DFT results

DFT (r2SCAN) gives Al$_{3}$As$_{2}$Sb (Imm2) (+1.5% biaxial strain in the (010) plane) a maximum first-shell bond length around antimony of 2.670 angstrom and an out-of-plane strain normal to (010) of -0.811 %.

r²SCAN+D3(BJ) gives Sb2SSeTe (P2_1/m, no. 11) (biaxial ε∥ = +1%, (010) plane) a maximum first-shell bond length around antimony of 3.214 angstrom and an out-of-plane strain normal to (010) of -0.301 %.